{"formula": "tetragonal CdPb4TeSe4", "sg": "I4/m, no. 87", "xc": "r²SCAN", "E_f [eV/atom]": -0.62}
{"formula": "triclinic InLiRb2Br2Cl4", "sg": "P-1, no. 2", "xc": "r²SCAN", "computed smallest direct gap [eV]": 3.746}
{"formula": "orthorhombic CdLi2GeS2Te2", "sg": "Fmm2, no. 42", "xc": "GGA-PBEsol", "lowest zone-centre optic mode frequency (negative when imaginary) [cm⁻¹]": 41.83}
{"formula": "hexagonal AuNbB", "sg": "P-62m, no. 189", "xc": "WC", "electronic DOS in a window of about ±0.2 eV centered on the Fermi energy [states/eV per atom]": 0.711}
{"formula": "Pb2AlTaO6", "sg": "Fm-3m", "xc": "GGA-PBEsol", "stiffness matrix element C44 [GPa]": 110.0, "VRH Poisson's ratio": 0.279, "polycrystalline P-wave velocity [km/s]": 5.664, "polycrystalline transverse sound velocity [km/s]": 3.136, "Debye temperature from elastic wave velocities [K]": 454.4}
{"formula": "monoclinic Sn2TiZr4Hf", "sg": "C2/m, no. 12", "xc": "GGA-PBEsol", "E_f [eV/atom]": -0.37}
{"formula": "rhombohedral ZrMnO3", "sg": "R-3, no. 148", "xc": "PET-OMat-S (machine-learned potential)", "remark": "without LO-TO splitting", "top zone-centre optical mode [cm⁻¹]": 616}
{"formula": "hexagonal GaHf2N", "sg": "P63/mmc, no. 194", "xc": "r²SCAN", "a-axis length [Å]": 3.204, "unit-cell parameter c [Å]": 13.84, "D_calc [g/cm^3]": 11.90, "mean nearest-neighbor separation [Å]": 2.398}
{"formula": "tetragonal Al2Co3Zr", "sg": "P4/mmm, no. 123", "xc": "GGA-PBEsol", "electronic DOS in a window of about ±0.2 eV centered on the Fermi energy [states/eV per atom]": 0.576, "Voigt–Reuss–Hill shear modulus [GPa]": 83.07, "modulus of elasticity (Hill average) [GPa]": 215.9, "stiffness matrix element C11 [GPa]": 297.1, "stiffness matrix element C12 [GPa]": 93.78, "stiffness matrix element C13 [GPa]": 138.9}
{"formula": "cubic CdMgRb2F6", "sg": "Fm-3m, no. 225", "xc": "GGA-PBEsol", "remark": "without LO-TO splitting", "top zone-centre optical mode [cm⁻¹]": 486}
{"formula": "tetragonal Pd5TiP", "sg": "P4/mmm, no. 123", "xc": "PET-OMat-S (machine-learned potential)", "K0 [GPa]": 165}
{"formula": "trigonal Bi2Ag5Cs", "sg": "P3m1, no. 156", "xc": "optB88-vdW", "computed bandgap energy [eV]": 0.00}